DFT results

the reaction Cu(Me-amd)* + O* → Cu(CH3NC(CH3)NCH2)* + OH* on Cu(111) (Me-amd: N,N'-dimethylacetamidinate) was studied in optB88-vdW//rev-vdW-DF2 (remark: this method puts whole depositions too far uphill), where its reaction energy (each species adsorbed separately) equals 0.13 eV.
Within harmonic transition-state theory on RPBE//rev-vdW-DF2, decomposition of adsorbed CH2C(C)NC to adsorbed CH2CC and adsorbed CN on Co/Si-terminated CoSi(100) is found to have a log10 of the forward rate constant in s⁻¹ (200 °C) of 4.9, a log10 of the forward rate constant in s⁻¹ (300 °C) of 6.6, a log10 of the forward rate constant in s⁻¹ (400 °C) of 7.7 and a log10 of the backward rate constant in s⁻¹ (300 °C, per site at unit coverages) of 7.2.
Fe(C2H5O7P2)(OH)(H2O)3⁻ (aq) (octahedral, sextet, ligand bound by 2 phosphoryl O, protonated at alcohol O and phosphoryl O; ligand, in any protonation state: 1-hydroxyethane-1,1-diphosphonate) was studied in ωB97M-V/SMD//B3LYP-D4 with no outer waters, where its intrinsic atomic orbital charge on Fe equals 1.89 e, its intrinsic atomic orbital charge on the 1-hydroxyethane-1,1-diphosphonate ligand equals -2.44 e, its mean intrinsic atomic orbital charge per water ligand equals 0.07 e, its intrinsic atomic orbital charge on the hydroxide ligand equals -0.64 e, its intrinsic atomic orbital charge on the most positive H equals 0.436 e and its spin population on Fe equals 4.30.
Within rev-vdW-DF2, H2 on Ru(0001) with preadsorbed ethylbenzene (1.9 molecules/nm²) (1.59 nm² cell, PhEt: ethylbenzene) (remark: an adsorbed state may be short-lived) is found to have a shortest bond from adsorbate H to surface Ru of 1.71 Å and a H-H bond length within the adsorbate of 0.93 Å.
a hole-induced peroxide defect (self-trapped holes, net charge +2) in amorphous In-Ga-Zn oxide of atomic ratio In:Ga:Zn = 4:2:3 (residing within a few Å of an O atom with states at the top of the valence band, original first shell: 1 Ga at 1.83 Å, 2 Zn at 1.89 and 1.92 Å) was studied in HISS (remark: a learned potential made the glass; not checked against measurements, and a related check on crystals missed; one site in one model), where its transition level below conduction band (+2/0) equals 1.79 eV and its transition level above valence band (+2/0) equals 1.25 eV.
The reaction [C4H7O2]* + MoCl5 → Cl* + [C4H7O2]MoCl4 at a full inhibitor layer of butanoic acid (bound by nPrCOOH + OH* → C4H7O2* + H2O; 3.4 per nm²), less one molecule per cell, on amorphous SiO2 surface with an OH density of 4.1 nm⁻² (1.45 nm² supercell) was studied in r2SCAN+rVV10 (remark: one patch of a glass that a learned potential made; the slab has a lower form), where its reacting Mo-O distance at the transition state equals 2.30 Å, its reacting Cl-Si distance at the transition state equals 2.28 Å, its reacting Mo-Cl distance at the transition state equals 2.57 Å and its reacting O-Si distance at the transition state equals 2.12 Å.
a single Au adatom at a close-packed step of Mo(110) was studied in r2SCAN+rVV10 (remark: this method missed its lab check on metal adatoms; the slab's magnetism may be an artefact), where its adsorption energy at the step's foot, from the free atom (negative if bound) equals -4.550 eV.
A C atom (in a molecule with no bond to the surface; bonded to 3 H and N; one of 2 alike) of intact adsorbed SiMe3(NMe2) on Si(100)-(2×1), with one OH and one H on each dimer, and every OH on the same side of the row (coverage 0.85 per nm²) was studied in r2SCAN on r2SCAN+rVV10 geometries, where its Bader charge of C (ground state) equals 0.32 e, its Bader charge of C (with the core hole, counting its charge) equals -0.78 e, its adsorbate's gain of Bader electrons with the core hole (which overstates the charge transfer) equals 0.08 and its range of the initial-state C 1s shifts over the like atoms (highest less lowest) equals 0.21 eV.